Computed values

CsNa2I3 (space group C2/m, monoclinic) | DFT-PBEsol | theoretical VBM–CBM gap 3.42 eV